{"compound": "PbIn2CaBr6", "space_group": "R3, No. 146", "system": "uniaxial [0001] strain of -3%", "method": "HSE06", "computed E_g (direct) [eV]": 3.731}
{"compound": "Cs2SnHgBr6", "space_group": "R-3", "system": "+1.2% biaxial strain in the (0001) plane", "method": "GW (G0W0 from HSE06)", "computed E_g (direct) [eV]": 2.354}
{"compound": "LiGe2H3O5", "space_group": "P1, No. 1", "method": "DD-RSH-CAM", "computed E_g (direct) [eV]": 6.267}
{"compound": "Al2B4N5P", "space_group": "R3, No. 146", "method": "HSE06", "computed E_g (direct) [eV]": 4.795}
{"compound": "SiC (silicon carbide)", "space_group": "P-6m2, No. 187", "system": "uniaxial [11-20] strain of -1%", "expt.": "unstrained SiC (cubic, F-43m): smallest direct gap 6.0 eV (300 K)", "method": "ωB97X", "computed E_g (direct) [eV]": 7.375}
{"compound": "GaInZn4O7", "space_group": "P63/mmc, No. 194", "system": "-3.6% (11-20) biaxial strain, out-of-plane dimension fixed", "method": "PBEsol+D3", "computed E_g (direct) [eV]": 1.297}
{"compound": "TiCdBr6", "space_group": "R-3, No. 148", "method": "optB88-vdW", "computed E_g (direct) [eV]": 1.265}
{"compound": "Al4MgAs4Se", "space_group": "R3m, No. 160", "method": "PBEsol", "computed E_g (direct) [eV]": 1.574}
{"compound": "Lu2Ge2O7", "space_group": "C2/m", "system": "on the lattice of Lu2Si2O7", "method": "SCAN+rVV10", "computed E_g (direct) [eV]": 4.414}
{"compound": "TlLaNa2I6", "space_group": "R3, No. 146", "system": "at a pressure of 1 GPa", "method": "HSE06", "computed E_g (direct) [eV]": 3.937}
{"compound": "PbZrO3 (lead zirconate)", "space_group": "Ima2, No. 46", "method": "DD-r2SCANH", "computed E_g (direct) [eV]": 4.013}
{"compound": "Ag2CuTaTe4", "space_group": "P-42m", "system": "at 1.5 GPa", "method": "HSE06", "computed E_g (direct) [eV]": 2.258}
{"compound": "AlScN2", "space_group": "R3m, No. 160", "system": "at a pressure of 16 GPa", "method": "HSE06", "computed E_g (direct) [eV]": 4.490}
{"compound": "HgBeS2", "space_group": "P-4m2, No. 115", "system": "under uniaxial strain of -2.25% in the [001] direction, other dimensions fixed", "method": "HSE06", "computed E_g (direct) [eV]": 2.094}
{"compound": "V2LuYSe8", "space_group": "I-4, No. 82", "system": "-0.75% (001) biaxial strain", "method": "PBEsol", "remark": "doubtful: the gap is so narrow that the bands may be crossed or inverted", "computed E_g (direct) [eV]": 0.045}
{"compound": "WYN3", "space_group": "Pm, No. 6", "method": "HSE06", "computed E_g (direct) [eV]": 1.598, "directionally averaged hole effective mass (harmonic mean) [m_e]": 0.451}